Computed values

LDA on r²SCAN+rVV10 geometries predicts that a shorted capacitor of polar (Pca21) Hf0.5Zr0.5O2 (001) between Ti-ended TiN(111) electrodes (8 cation planes thick, ordered alloy, rock-salt TiN strained to fit the film, abrupt single-domain model, polarization counted from cubic fluorite, with 1 O removed for each outermost cation at its top interface, polarized toward the top interface) (remark: not checked against measurements; a band edge is near the Fermi level in r2SCAN+rVV10, so carriers may spill into the film; the reference film became distorted at an interface) has a shift of the top interface's electron barrier from the stoichiometric interface's of -0.23 eV.
RPBE on r²SCAN+rVV10 geometries predicts that a (001)-oriented SrRuO3/P4mm-PbTiO3/SrRuO3 heterostructure with SrO-terminated electrodes under short-circuit boundary conditions (17 cation planes thick, ending in TiO2, cubic perovskite SrRuO3 strained to fit the film, abrupt single-domain model, with Sn in place of all the outermost cations at its top interface, polarized away from the top interface) (remark: not checked against measurements; sensitive to spin; carriers spilled into the film in r2SCAN+rVV10, so barriers and fields reflect a pinned band edge, not the interface; sensitive to spin in the reference capacitor; carriers spilled into the film in r2SCAN+rVV10, so barriers and fields reflect a pinned band edge, not the interface in the reference capacitor) has a shift of the top interface's electron barrier from the stoichiometric interface's of -0.15 eV.
TASK on r²SCAN+rVV10 geometries predicts that a shorted capacitor of polar (Pca21) Hf0.5Zr0.5O2 (001) between Mo(110) electrodes (8 cation planes thick, ordered alloy, bcc Mo strained to fit the film, abrupt single-domain model, polarization counted from cubic fluorite, with 1/2 O removed for each outermost cation at its top interface, polarized toward the top interface) (remark: not checked against measurements) has a shift of the top interface's electron barrier from the stoichiometric interface's of -0.50 eV.
r²SCAN+rVV10 gives a shorted capacitor of wurtzite Al0.67Sc0.33N (0001) between Al(111) electrodes (8 cation planes thick, ordered alloy with zigzag chains of the rarer cation, fcc Al strained to fit the film, abrupt single-domain model, with 2/3 N added for each outermost cation at its top interface, polarized away from the top interface) (remark: not checked against measurements; an electrode reconstructed; an electrode reconstructed in the reference capacitor) a shift of the top interface's electron barrier from the stoichiometric interface's of -0.01 eV.
LDA on r²SCAN+rVV10 geometries predicts that a shorted MIM capacitor with a wurtzite Al0.67Sc0.33N(0001) dielectric and Pt(111) electrodes (8 cation planes thick, ordered alloy with zigzag chains of the rarer cation, fcc Pt strained to fit the film, abrupt single-domain model, with Si in place of all the outermost cations at its top interface, polarized toward the top interface) (remark: not checked against measurements; an electrode reconstructed) has a shift of the top interface's electron barrier from the stoichiometric interface's of 0.21 eV.
RPBE on r²SCAN+rVV10 geometries predicts that a ferroelectric Pca2_1 Hf0.5Zr0.5O2(001) film sandwiched between W(110) electrodes under short-circuit conditions (8 cation layers, chemically ordered alloy, body-centered cubic W strained into lattice match with the film, sharp-interface monodomain model, P relative to Fm-3m fluorite, top-interface O excess of 1/6 per terminating cation, polarized from top to bottom) (remark: not checked against measurements) has a shift of the top interface's electron barrier from the stoichiometric interface's of -0.02 eV.
r²SCAN+rVV10 predicts that a shorted capacitor of polar (Pca21) Hf0.5Zr0.5O2 (111) between Ru(0001) electrodes (6 cation planes thick, ordered alloy, hcp Ru strained to fit the film, abrupt single-domain model, polarization counted from cubic fluorite, with 1/2 F added for each outermost cation at its top interface, polarized toward the top interface) (remark: not checked against measurements) has a shift of the top interface's electron barrier from the stoichiometric interface's of 0.12 eV.
RPBE on r²SCAN+rVV10 geometries gives a shorted capacitor of tetragonal (P4mm) BaTiO3 (001) between RuO2-ended SrRuO3(001) electrodes (17 cation planes thick, ending in BaO, cubic perovskite SrRuO3 strained to fit the film, abrupt single-domain model, with La in place of all the outermost cations at its top interface, polarized away from the top interface) (remark: not checked against measurements; sensitive to spin; a band edge is near the Fermi level in r2SCAN+rVV10, so carriers may spill into the film; sensitive to spin in the reference capacitor) a shift of the top interface's electron barrier from the stoichiometric interface's of -0.59 eV.
TASK on r²SCAN+rVV10 geometries predicts that a wurtzite-type Al0.67Sc0.33N(0001) capacitor with Ti-terminated TiN(111) electrodes at zero bias (8 cation planes thick, ordered alloy with zigzag chains of the rarer cation, rock-salt TiN strained to fit the film, abrupt single-domain model, with 1/3 N removed for each outermost cation at its top interface, polarized toward the top interface) (remark: not checked against measurements; the electrode is strained by up to 5.6%) has a shift of the top interface's electron barrier from the stoichiometric interface's of -1.25 eV.
r²SCAN+rVV10 gives tetragonal (P4mm) PbTiO3(001) sandwiched between short-circuited Pt(001) electrodes (17 cation planes thick, ending in PbO, fcc Pt strained to fit the film, abrupt single-domain model, with Sr in place of all the outermost cations at its top interface, polarized away from the top interface) (remark: not checked against measurements) a shift of the top interface's electron barrier from the stoichiometric interface's of 0.33 eV.